Calculated properties

Calculations on LuNiAl (P6̄2m) (r2SCAN lattice parameters and atomic positions) with PBEsol yield a mean Fermi velocity of 4.30 ×10⁵ m/s.

With PBEsol, we obtain for La₃GaBr₃ (Pm3̄m) (r2SCAN lattice parameters and atomic positions) (remark: without dispersion, so weakly bound layers or chains may lie too far apart) a mean Fermi velocity of 5.07 ×10⁵ m/s.

Calculations on Y₄Rh₉Si₅ (R3̄m) (r2SCAN lattice parameters and atomic positions) with HSE06 yield a mean Fermi velocity of 5.21 ×10⁵ m/s.

With r2SCAN, we obtain for Ca₂Ni₃Ge₂ (Pmma) (r²SCAN geometry, b < c < a setting) a mean Fermi velocity of 3.48 ×10⁵ m/s.

Calculations on V₃GeC (Cmcm) (r²SCAN geometry, a < c < b setting) with LAK yield a mean Fermi velocity of 3.04 ×10⁵ m/s.

With PBEsol, we obtain for B2 LuCd (r2SCAN lattice parameters and atomic positions) a mean Fermi velocity of 5.54 ×10⁵ m/s.

With PBEsol, we obtain for Chevrel-phase Mo₃S₄ (r2SCAN lattice parameters and atomic positions) a mean Fermi velocity of 2.00 ×10⁵ m/s.

Calculations on BaNi2Si2 (Cmcm) (r2SCAN structure, axes b < a < c) with LAK yield a mean Fermi velocity of 4.95 ×10⁵ m/s.

With HSE06, we obtain for V₃CAs (Cmcm) (r²SCAN geometry, a < c < b setting) a mean Fermi velocity of 4.04 ×10⁵ m/s.

Calculations on CsCl-type YTl (Pm3̄m) (r2SCAN lattice parameters and atomic positions) with PBEsol yield a mean Fermi velocity of 6.55 ×10⁵ m/s.

Calculations on B2 YMg (Pm-3m) (r2SCAN structure) with LAK yield a mean Fermi velocity of 4.60 ×10⁵ m/s.

With PBEsol, we obtain for Nb₅Pd₄P₄ (I4/m) (r2SCAN lattice parameters and atomic positions) a mean Fermi velocity of 3.07 ×10⁵ m/s.

Calculations on Ni₆Si₂B (P6̄2m) (r2SCAN lattice parameters and atomic positions) with LAK yield a mean Fermi velocity of 4.10 ×10⁵ m/s.

With r2SCAN+SOC, we obtain for BaCuBi (P6₃/mmc) (r2SCAN lattice parameters and atomic positions) (remark: without dispersion, so weakly bound layers or chains may lie too far apart; its Fermi surface is small, so slight doping could change this greatly; it has a gap, or nearly one, in some functional, so may be no metal) a mean Fermi velocity of 3.60 ×10⁵ m/s.

Calculations on Sc3NiC4 (Immm) (r2SCAN structure, axes a < b < c) with PBEsol yield a mean Fermi velocity of 3.67 ×10⁵ m/s.

Calculations on YCuPb (P63mc) (r2SCAN structure) with r2SCAN yield a mean Fermi velocity of 5.89 ×10⁵ m/s.

With r2SCAN+SOC, we obtain for CaGaGe (P6₃/mmc) (r2SCAN lattice parameters and atomic positions) a mean Fermi velocity of 4.68 ×10⁵ m/s.

With r2SCAN, we obtain for Ni3Sn2 (Pnma) (r2SCAN structure, axes b < a < c) a mean Fermi velocity of 4.04 ×10⁵ m/s.

With PBEsol, we obtain for LiIr₃ (Imm2) (r²SCAN geometry, a < c < b setting) a mean Fermi velocity of 5.61 ×10⁵ m/s.

Calculations on inverse perovskite Sc₃InC (r2SCAN lattice parameters and atomic positions) with HSE06 (remark: its Fermi surface is small, so slight doping could change this greatly) yield a mean Fermi velocity of 3.36 ×10⁵ m/s.

Calculations on B2 TiOs (Pm3̄m) (r2SCAN lattice parameters and atomic positions) with r2SCAN yield a mean Fermi velocity of 7.88 ×10⁵ m/s.

With HSE06, we obtain for SrNi₂As₂ (I4/mmm) (r2SCAN lattice parameters and atomic positions) a mean Fermi velocity of 6.34 ×10⁵ m/s.

Calculations on FeSi-type rhodium monosilicide (r2SCAN lattice parameters and atomic positions) with r2SCAN yield a mean Fermi velocity of 3.32 ×10⁵ m/s.

With PBEsol, we obtain for Hf₂PdSb₃ (P4̄m2) (r2SCAN lattice parameters and atomic positions) a mean Fermi velocity of 5.81 ×10⁵ m/s.

With LAK, we obtain for KHg (P-1) (r2SCAN structure, axes a < b < c) a mean Fermi velocity of 5.39 ×10⁵ m/s.

With LAK, we obtain for Ba₅Pb₃ (I4/mcm) (r2SCAN lattice parameters and atomic positions) (remark: the structure isn't fully relaxed) a mean Fermi velocity of 3.00 ×10⁵ m/s.

With PBEsol, we obtain for ZrCu₄Ag (F4̄3m) (r2SCAN lattice parameters and atomic positions) a mean Fermi velocity of 3.73 ×10⁵ m/s.

With LAK, we obtain for LuPtSi (Pnma) (geometry optimized at the r²SCAN level, axis convention b < a < c) a mean Fermi velocity of 6.38 ×10⁵ m/s.

Calculations on RbAu₃Ga₂ (Pnma) (r²SCAN geometry, b < c < a setting) with r2SCAN+SOC yield a mean Fermi velocity of 4.95 ×10⁵ m/s.

With HSE06, we obtain for CrB-type HfAl (Cmcm) (r2SCAN structure, axes a < c < b) a mean Fermi velocity of 7.03 ×10⁵ m/s.

With PBEsol, we obtain for ZrGeTe (P4/nmm) (r2SCAN structure) a mean Fermi velocity of 6.89 ×10⁵ m/s.

With HSE06, we obtain for CaRhSn₂ (Cmcm) (r²SCAN geometry, a < c < b setting) a mean Fermi velocity of 7.96 ×10⁵ m/s.